{"formula": "monoclinic zirconia", "sg": "P2_1/c, #14", "case": "vacant Zr site (Vac_Zr), charge -3, spin 1/2, about C1 symmetry, nucleus: Zr with 7 O at 1.92 to 2.32 Å, 2.12 Å from the atom with the most spin", "xc": "DD-PBE0 on HSE06 geometries", "remark": "this charge is never the stable one", "quadrupolar coupling constant of ⁹¹Zr [MHz]": -32.2, "spin density integrated over the atom's Voronoi cell [electrons]": -0.013}
{"formula": "ordered Hf0.5Zr0.5O2", "sg": "Pc, #7", "case": "oxygen–zirconium divacancy (Vac_O–Vac_Zr), polar orthorhombic phase, Hf and Zr in alternate (001) planes, charge -3, spin 1/2, on the O site with 1 Hf and 2 Zr at a mean 2.11 Å, about C1 symmetry, nucleus: Zr with 6 O at 2.00 to 2.28 Å, with the most spin", "xc": "PBEsol on HSE06 geometries", "quadrupolar coupling constant of ⁹¹Zr [MHz]": -37.1, "spin density integrated over the atom's Voronoi cell [electrons]": 0.277}